{"compound": "amorphous SiO₂ with 4.1 OH/nm²", "system": "reaction O-H* + MoO2Br2 → O-MoO2Br* + HBr at a full inhibitor layer of acetic acid (bound by AcOH + OH* → C2H3O2* + H2O; 3.4 per nm²), less one molecule per cell,, 10 Pa gas pressure, 1.45 nm² cell", "method": "transition-state theory on optB88-vdW//r2SCAN+rVV10", "remark": "not checked against measurements; one patch of a glass that a learned potential made; the slab has a lower form; with estimated vibrations", "base-10 logarithm of the per-site net rate in s⁻¹ at 250 °C, assuming no competing reactions": -0.1, "base-10 logarithm of the per-site net rate in s⁻¹ at 400 °C, assuming no competing reactions": -0.3, "base-10 logarithm of the per-site net rate in s⁻¹ at 550 °C, assuming no competing reactions": -0.3}
{"compound": "a-Si₃N₄ surface bearing 4.3 NH₂ groups and 4.3 NH groups per nm²", "system": "reaction [C5H9O2]* + Ru(EtCp)2 → EtCp* + [C5H9O2]Ru(EtCp) (Ru(EtCp)2 = bis(ethylcyclopentadienyl)ruthenium) at a full inhibitor layer of pivalic acid (bound by tBuCOOH + NH2* → C5H9O2* + NH3; 3.4 per nm²), 10 Pa gas pressure, 1.16 nm² cell", "method": "transition-state theory on rev-vdW-DF2//r2SCAN+rVV10", "remark": "not checked against measurements; from a constrained structure, not a true saddle; its edge-sharing tetrahedra may be unusually reactive; one patch of a glass that a learned potential made; other bonds change too; the final products' energy is unknown; the slab has a lower form; with estimated vibrations", "base-10 logarithm of the per-site net rate in s⁻¹ at 150 °C, assuming no competing reactions": -104.0, "base-10 logarithm of the per-site net rate in s⁻¹ at 250 °C, assuming no competing reactions": -84.4, "base-10 logarithm of the per-site net rate in s⁻¹ at 350 °C, assuming no competing reactions": -71.1}